HSE06 on r²SCAN geometries (VASP) run on Si in Fd-3m, No. 227, Ar_i at the (111) ESF, charge q = 0, vs. its ground-state bulk site (remark: not checked against measurements) finished: relative energy of the site adjacent to 1 silicon atoms at a distance of 1.3 Å from the middle of the fault = 0.072 eV, relative energy of the site adjacent to 6 silicon atoms at a distance of 3.1 Å from the middle of the fault = -1.686 eV
r²SCAN (VASP) run on SiC in P63mc, interstitial Cu at the triple Shockley stacking fault (5,3) on (0001), 4H polytype, Zhdanov numbers counted towards the Si face, charge +1, relative to its lowest site in the bulk on the polar fault's lower-energy side (remark: not checked against measurements; uncertain by about 0.01 eV from the potential step across the fault) finished: relative defect energy ΔE at a site neighbouring 4 C, 0.3 Å from the fault mid-plane on the cation-face side = 0.167 eV, site energy at 0.3 Å from the fault center toward the anion face, next to 4 Si and 6 C = 1.761 eV, defect site energy at a distance of 2.2 Å from the central plane of the fault in the anion-face direction (coordination: 4 C) = 0.112 eV, site energy at 2.8 Å from the fault center toward the anion face, next to 4 Si and 6 C = 1.721 eV, relative defect energy ΔE at a site neighbouring 3 C, 2.9 Å from the fault mid-plane on the cation-face side = 0.516 eV, defect site energy at a distance of 4.7 Å from the central plane of the fault in the anion-face direction (coordination: 4 C) = 0.047 eV
r²SCAN (VASP) run on GaAs in F-43m, No. 216, V_As at the (111) CTB (coherent twin boundary), rotation-type twin, net charge +1, vs. the equivalent bulk site on whichever side of the polar fault is lower in energy (remark: not checked against measurements; uncertain by about 0.005 eV from the potential step across the fault) finished: E_seg (hexagonal stacking, 1.2 Å from the fault midplane toward the cation face) = -0.042 eV, site energy at 2.1 Å from the fault center toward the anion face (cubic stacking) = -0.050 eV, E_seg (cubic stacking, 4.5 Å from the fault midplane toward the cation face) = -0.020 eV, site energy at 5.3 Å from the fault center toward the anion face (cubic stacking) = -0.004 eV
RPBE on rescaled r²SCAN geometries (VASP) run on Al in Fm-3m, Ag on Al's site at the coherent twin boundary on (111), relative to its site in the bulk (remark: not checked against measurements) finished: site energy ΔE in a hexagonal (ABA) stacking environment, 0.0 Å from the central plane of the planar defect = -0.003 eV, E_site at d = 2.3 Å from the fault center (cubic layer) = 0.026 eV, E_site at d = 4.6 Å from the fault center (cubic layer) = -0.012 eV
PBEsol on rescaled r²SCAN geometries (VASP) run on InP in F-43m, No. 216, In-site Ti at the (111) ISF, charge q = +1, vs. the same site in the bulk on the polar fault's lower-energy side (remark: not checked against measurements; uncertain by about 0.005 eV from the potential step across the fault) finished: E_seg (hexagonal stacking, 0.4 Å from the fault midplane toward the cation face) = -0.036 eV, site energy E_site in hexagonal (ABA) stacking at a distance of 3.0 Å from the central plane of the fault in the anion-face direction = -0.020 eV
r²SCAN (VASP) run on Ge in Fd-3m, No. 227, Ni interstitial at the (111) CTB, charge q = 0, vs. its ground-state bulk site (remark: not checked against measurements) finished: relative energy of the site adjacent to 6 germanium atoms at a distance of 0.0 Å from the middle of the fault = -0.166 eV, relative energy of the site adjacent to 6 germanium atoms at a distance of 1.6 Å from the middle of the fault = -0.106 eV, relative energy of the site adjacent to 6 germanium atoms at a distance of 4.9 Å from the middle of the fault = -0.003 eV, relative energy of the site adjacent to 6 germanium atoms at a distance of 6.6 Å from the middle of the fault = 0.002 eV
r²SCAN (VASP) run on GaP in F-43m, No. 216, Be substituting for Ga at the (111) coherent twin boundary, rotation-type twin, net charge -1, vs. the equivalent bulk site on whichever side of the polar fault is lower in energy (remark: not checked against measurements; uncertain by about 0.005 eV from the potential step across the fault) finished: site energy E_site in hexagonal (ABA) stacking at a distance of 1.2 Å from the central plane of the fault in the anion-face direction = 0.032 eV, E_seg (cubic stacking, 2.0 Å from the fault midplane toward the cation face) = 0.015 eV, site energy at 4.3 Å from the fault center toward the anion face (cubic stacking) = 0.002 eV, E_seg (cubic stacking, 5.1 Å from the fault midplane toward the cation face) = 0.001 eV, site energy at 7.5 Å from the fault center toward the anion face (cubic stacking) = 0.003 eV
r²SCAN (VASP) run on GaSb in F-43m, No. 216, Se_Sb at the (110) APB, +1 charge state, referenced to the corresponding site in the bulk (remark: not checked against measurements) finished: site energy ΔE with a coordination shell of 3 Ga and 1 Sb, 1.2 Å from the central plane of the planar defect = 0.320 eV, relative energy of the site adjacent to 4 gallium atoms at a distance of 3.2 Å from the middle of the fault = -0.032 eV, relative energy of the site adjacent to 4 gallium atoms at a distance of 5.4 Å from the middle of the fault = 0.006 eV